- Mo3As in Pm-3n: r2SCAN+SOC (remark: doubtful) average DOS within approximately ±0.2 eV of the Fermi level 0.625 states/eV per atom
- Ta4WMoPt2 in Amm2: HSE06 average DOS within approximately ±0.2 eV of the Fermi level 0.492 states/eV per atom
- SrHg2Ge2 in I4/mmm: PBEsol+D3(BJ) average DOS within approximately ±0.2 eV of the Fermi level 0.392 states/eV per atom
- MgTaIr2 in Fm-3m: rSCAN average DOS within approximately ±0.2 eV of the Fermi level 0.887 states/eV per atom, mean carrier speed at the Fermi energy 3.279 10⁵ m/s
- CuSbF6 in R-3: r²SCAN average DOS within approximately ±0.2 eV of the Fermi level 0.391 states/eV per atom, maximum spin magnetic moment on a single atom 0.077 μ_B
- VAgZn2 in P4/mmm, keeping the VAgAl2 lattice: rMS-RPBEl average DOS within approximately ±0.2 eV of the Fermi level 0.553 states/eV per atom, mean carrier speed at the Fermi energy 4.168 10⁵ m/s
- Cr3Cu2 in I4/mmm, at 4 GPa: MS-PBEl (remark: doubtful) average DOS within approximately ±0.2 eV of the Fermi level 0.404 states/eV per atom, degree of spin polarisation around E_F 24.59 %, maximum spin magnetic moment on a single atom 2.721 μ_B
- LaScNi2Sn2 in P-3m1, at 3 GPa: HSE06 average DOS within approximately ±0.2 eV of the Fermi level 0.304 states/eV per atom
- MoZn3 in Pmm2, keeping the MoPd3 lattice: HISS average DOS within approximately ±0.2 eV of the Fermi level 0.243 states/eV per atom, mean carrier speed at the Fermi energy 4.669 10⁵ m/s
- NiRhAl2 in I-4m2: rVV10 average DOS within approximately ±0.2 eV of the Fermi level 0.525 states/eV per atom, mean carrier speed at the Fermi energy 4.460 10⁵ m/s
- Cu5Ga in Cmmm: rVV10 average DOS within approximately ±0.2 eV of the Fermi level 0.311 states/eV per atom
- ZnGa in R-3m: vdW-DF3-opt2 average DOS within approximately ±0.2 eV of the Fermi level 0.310 states/eV per atom, mean carrier speed at the Fermi energy 13.69 10⁵ m/s
- Rh5Pt in P4/mmm, keeping the Pd5Pt lattice: r²SCAN average DOS within approximately ±0.2 eV of the Fermi level 1.524 states/eV per atom
- ordered La3As1.5P0.5 in Cm, +1.5% [100] uniaxial strain: BEEF-vdW average DOS within approximately ±0.2 eV of the Fermi level 0.879 states/eV per atom, E_strained − E_unstrained 1.053 meV per atom, σ_uniaxial (tensile > 0) 0.631 GPa
- HfPbSe3Te in P3m1: vdW-DF3-opt1 average DOS within approximately ±0.2 eV of the Fermi level 0.234 states/eV per atom
- Ni2Cd3 in P-3m1, keeping the Pd2Cd3 lattice: HSE03 average DOS within approximately ±0.2 eV of the Fermi level 0.440 states/eV per atom
- PtCu6Zn in P4/mmm: TPSS average DOS within approximately ±0.2 eV of the Fermi level 0.290 states/eV per atom
- ScHfMo4 in F-43m: optB88-vdW average DOS within approximately ±0.2 eV of the Fermi level 0.744 states/eV per atom
- Ta3W2Ti in P4/mmm: PBEsol average DOS within approximately ±0.2 eV of the Fermi level 1.132 states/eV per atom, arithmetic mean of the Voigt and Reuss shear moduli 68.43 GPa, Hill Young's modulus E_H 185.4 GPa, elastic stiffness c11 335.0 GPa, elastic stiffness c12 149.0 GPa, elastic stiffness c13 163.0 GPa
- ordered ZrIn0.5Al0.5 in P4/mmm, (100)-plane biaxial strain: +1%: LDA average DOS within approximately ±0.2 eV of the Fermi level 0.719 states/eV per atom, mean carrier speed at the Fermi energy 3.933 10⁵ m/s, E_strained − E_unstrained 2.448 meV per atom, mean in-plane stress σ_∥ (positive = tensile) 2.045 GPa
- Ta4ZnC2P in P-6m2: HSE06 average DOS within approximately ±0.2 eV of the Fermi level 0.244 states/eV per atom, arithmetic mean of the Voigt and Reuss shear moduli 145.3 GPa, Hill Young's modulus E_H 353.0 GPa, elastic stiffness c11 403.2 GPa, elastic stiffness c12 100.0 GPa, elastic stiffness c13 129.6 GPa
- MnCo4Ga3 in R-3m: HSE03 average DOS within approximately ±0.2 eV of the Fermi level 0.453 states/eV per atom, degree of spin polarisation around E_F -49.18 %, maximum spin magnetic moment on a single atom 3.990 μ_B
- TiRhCu in C2/c, +4.5% biaxial strain in the (010) plane, other dimensions held: AM05 average DOS within approximately ±0.2 eV of the Fermi level 0.571 states/eV per atom
- TiAl2 in P21/m, on the lattice of NiAl2: PBEsol average DOS within approximately ±0.2 eV of the Fermi level 0.785 states/eV per atom, Drude plasma energy ħω_p averaged over directions 4.379 eV, direction-averaged resistivity scaling figure of merit (ρ_0λ) 10.10 10⁻¹⁶ Ω m²